Simulation summary

ZnInGaO₄ (IGZO) (R3m), Ir_In, ordered supercell, charge state 0, 1E+20 defects/cc, isotropic average by HSE06 (partly with r2SCAN force constants) + T-matrix and Boltzmann transport (remark: the same calculation in r2SCAN missed its lab check; the real, disordered material conducts heat much less well) → phonon thermal conductivity kph at room temperature for a Casimir length of 20 nm 5.67 W m-1 K-1, phonon thermal conductivity kph at room temperature for a Casimir length of 100 nm 10.1 W m-1 K-1, phonon thermal conductivity kph at room temperature for a Casimir length of 1000 nm 16.9 W m-1 K-1